CsAu4Sb2 (Cmmm)
functional: r2SCAN+rVV10
ρ: 10.32 g/cm³
energy above the lowest-energy combination of other phases: 56 meV/atom
cohesive energy (E_coh): 3.28 eV/atom
density of states at the Fermi level: 0.33 per eV per atom

hexagonal BaCa2 (No. 194)
functional: r2SCAN
cohesive energy (E_coh): 2.01 eV/atom

U2Cr (P6/mmm)
functional: r2SCAN
largest local moment: 2.32 Bohr magnetons
μ_0M_s: 0.00 T
modulus of the electron spin polarization P(E_F): 0.0 %
energy of the lowest non-ferromagnetic order relative to the ferromagnetic state: -36 meV per magnetic atom

K2HgTe2 (Ibam)
functional: HSE06
calculated energy band gap: 1.82 eV

hexagonal F3La (No. 194)
functional: optB86b-vdW
ρ: 5.93 g/cm³
energy above the lowest-energy combination of other phases: 21 meV/atom
observed: F3La (hexagonal, P-3c1): density = 5.94 g/cm³

Co3O4 (P2/m)
functional: r2SCAN+rVV10
net spin moment: 0.00 μB per atom

rhombohedral Cl2NZr2 (No. 166)
functional: r2SCAN+rVV10
formation enthalpy: -2.04 eV/atom

FeAsO4 (I41md), transition: Néel
functional: r2SCAN+rVV10 fit to orders
paramagnetic Curie temperature θ_p by total-energy mapping of magnetic orders: -764 K
magnon bandwidth from energy mapping: 49 meV
magnon velocity from energy mapping: 12.1 km/s

hexagonal Al3Ni2PdZr3 (No. 189)
functional: r2SCAN
K_0: 147 GPa

Be5Ga4B6S20 (I-4)
functional: HSEsol
volume per atom: 15.4 Å³/atom

rhombohedral P2SbSe6Tl (No. 146)
functional: vdW-DF-cx
calculated difference between the minimum direct gap and the fundamental band gap of the freestanding monolayer: 0.20 eV
IP of the freestanding monolayer: 5.49 eV
vacuum level offset ΔE_vac between the two sides of an isolated layer: 0.27 eV
calculated band gap increase from bulk to freestanding monolayer: 0.34 eV
net sheet magnetisation of a free-standing layer: 0 μB per nm²

orthorhombic HNaO (No. 40)
functional: r2SCAN+rVV10
net spin moment: 0.00 μB per atom